Task: estimate the r2SCAN molecular dynamics result for the Hf knock-on in HfO2 (hafnium oxide) (monoclinic baddeleyite structure, axes a < b < c, β = 99°, bonded to 7 O, 192-atom cell at 0 K, kicked along [-0.66 0.46 -1], 10° from pointing at a bonded neighbour, on a line that passes 0.4 Å from the O atom 2.2 Å ahead, one trajectory after a recoil of 61.6 eV).
Answer: recoil atom displacement after 1043.43 fs 4.99 Å

Task: estimate the r2SCAN molecular dynamics result for the F knock-on in AlF3 (aluminum fluoride) (α-AlF3 structure, bonded to 2 Al, 176-atom cell at 0 K, kicked along [-0.58 -0.37 0.94 1], 82° from pointing at a bonded neighbour, on a line that passes 0.9 Å from the F atom 2.8 Å ahead, one trajectory after a recoil of 18.8 eV).
Answer: recoil atom displacement after 30.89 fs 2.51 Å, recoil atom displacement after 44.8 fs 2.84 Å, recoil atom displacement after 69.83 fs 2.85 Å, recoil atom displacement after 101.85 fs 3.05 Å, recoil atom displacement after 152.94 fs 2.68 Å and recoil atom displacement after 226.49 fs 2.33 Å

Q: What does r2SCAN molecular dynamics give for the B knock-on in cubic BN in F-43m (bonded to 4 N, 184-atom cell at 0 K, kicked along [-1 -0.72 0.65], 11° from pointing at a bonded neighbour, on a line that passes 0.3 Å from the N atom 1.5 Å ahead, one trajectory after a recoil of 35.7 eV)?
A: The recoil atom displacement after 2.23 fs is 0.54 Å, the recoil atom displacement after 3.15 fs is 0.72 Å, the recoil atom displacement after 4.73 fs is 0.87 Å, the recoil atom displacement after 6.76 fs is 0.90 Å, the recoil atom displacement after 10.13 fs is 0.93 Å and the recoil atom displacement after 15.3 fs is 0.98 Å.